With r2SCAN, we obtain for CdAlInO4 in Imma (remark: doubtful) a hole mass (harmonic mean over directions) of 1.442 m_e.
Calculations on C₂HgO₆Sr in #148 with mBEEF yield a hole mass (harmonic mean over directions) of 2.139 m_e.
With AM05, we obtain for BaBrCaP in #160 (remark: doubtful) a hole mass (harmonic mean over directions) of 0.844 m_e.
With TASK, we obtain for LiYF₄ (lithium yttrium fluoride) in #123 a hole mass (harmonic mean over directions) of 2.431 m_e.
With r2SCAN, we obtain for Ge₂P₄RuSn₂ in #1 a hole mass (harmonic mean over directions) of 1.209 m_e, a highest zone-centre vibration of the computed cell of 389.1 cm⁻¹ and an energy of mixing from Ge4RuP4 and Sn4RuP4 in the P1 structure of 39.19 meV/atom.
With r2SCAN, we obtain for Mg2SiGePSb3 in P1 a hole mass (harmonic mean over directions) of 0.215 m_e, a highest zone-centre vibration of the computed cell of 425.9 cm⁻¹ and an energy of mixing from Mg2Si2PSb3 and Mg2Ge2PSb3 in the C2 structure of -0.766 meV/atom.
With r²SCAN+D3(BJ)-ATM, we obtain for BaSr3SSe3 in Pmmm a hole mass (harmonic mean over directions) of 0.503 m_e, a highest zone-centre vibration of the computed cell of 201.3 cm⁻¹ and an energy of mixing from Ba4SSe3 and Sr4SSe3 in the Pmmm structure of 17.24 meV/atom.
Calculations on BiGeTe₃ in #162 with r²SCAN+D3(BJ) yield a hole mass (harmonic mean over directions) of 0.391 m_e.